DFT results

We ran r2SCAN+rVV10 on the band of the antisymmetric Si-H stretch of SiH2 bonded to Ge and Si (one mode per cell) at the reacting site after the step Si2H6(g) → Si2H5* + H* (at neighbouring atoms of two dimers in one row (bare Si and bare Ge)) on clean Si(001)-(2×1) surface (2.4 nm² cell) (remark: not checked against measurements; this method's intensities are noisy on Si and Ge, and weak ones by twofold or more; the product may have lower forms) and found that its integrated IR absorption intensity per cell, polarised along the surface normal is 0.1 km/mol.
When the band of the antisymmetric Si-O stretch of O bonded to two Si (one mode per cell) at the reacting site after the step O-H* + SiMe3(OEt) → O-SiMe3* + EtOH on a-SiO$_2$ with 4.1 surface OH sites per nm² (1.5 nm² cell) is calculated with rev-vdW-DF2 (remark: not checked against measurements; one small patch, and a learned potential made the glass; the product may have lower forms), the integrated IR absorption intensity per cell, polarised along the surface normal is 140 km/mol.